Compound  Symmetry  System  Theory  Remark  Result
intermetallic Li₃Al₂  R-3m, no. 166  -  PBE+D3(BJ)  doubtful: it includes the strain energy of another functional's geometry  formation energy -0.2 eV per atom
niobium tungsten oxide NbWO₄  Cmmm, no. 65  (100) surface, 7.0 Å thick  PBE  -  density of states within about 0.2 eV of the Fermi level 0.803 states/eV per atom
ordered In₀.₅Ga₀.₅Se₀.₅Te₀.₅  P3m1, no. 156  -  PBE+D3(BJ)  -  lattice constant a 4.047 Å; lattice constant c 16.71 Å
gallium selenide GaSe  -  neutral selenium vacancy in a sheet, in-plane strain ε_xx = ε_yy = +2%, 36 atoms per cell  r2SCAN  -  electron affinity 4.7 eV